First-principles data

2×1-reconstructed Si(100) surface with each dimer atom capped by a single hydrogen atom, reaction Si-H* + GaMe3 → Si-Me* + GaHMe2 (ligand's swap with surface hydrogen), 1.18 nm² surface cell
functional: r2SCAN+rVV10
remark: so low a frequency is only rough
TS imaginary frequency (lower bound): 187 cm-1

a-SiO2 slab with a surface OH concentration of 4.1 per nm², reaction O-H* + O-B(NMe2)2* → (O)2B(NMe2)* + HNMe2 (later ligand exchange; following O-H* + B(NMe2)3 → O-B(NMe2)2* + HNMe2; the grafted B is bonded to one O of the surface), 1.45 nm² surface cell
functional: r2SCAN+rVV10
remark: one patch of a glass that a learned potential made; so low a frequency is only rough
TS imaginary frequency (lower bound): 112 cm-1

amorphous Si2N2O surface with 1.7 NH2/nm², 3.4 OH/nm² and 3.4 NH/nm², etch step (*O)Si(OH)3 + H2O(g) → *OH + Si(OH)4(g) (H2O breaking the last Si-O back bond, with a neighbouring group of the surface as the proton's relay; once the site has reacted with 2 H2O), at the Si atom initially coordinated to four O atoms at 1.62, 1.63, 1.63 and 1.68 Å, breaking the 1.68 Å bond, 1.18 nm² supercell
functional: r2SCAN+rVV10
remark: one patch of a glass that a learned potential made; one site of one small amorphous model; the saddle covers only a later part of the step; the surface is metastable, as it has a lower form; so low a frequency is only rough
TS imaginary frequency (lower bound): 110 cm-1

hydroxylated alpha-phase Al2O3(0001) carrying 5.1 on-top OH and 5.1 bridging OH per nm², etch step *Al + *OH + HI(g) → *Al-I + H2O(g) (HI turning OH into H2O), 1.37 nm² supercell
functional: r2SCAN+rVV10
remark: the saddle covers only a later part of the step; the saddle may be that of another motion; so low a frequency is only rough
TS imaginary frequency (lower bound): 24 cm-1